Calculated properties

[DFT-r2SCAN] CuPtPd14 in Amm2, #38: Fermi-level DOS projected onto Pd 4d orbitals (per eV per Pd atom) = 1.15, Fermi-level DOS projected onto Pt 5d orbitals (per eV per Pt atom) = 1.38, Fermi-level DOS projected onto Cu 3d orbitals (per eV per Cu atom) = 0.33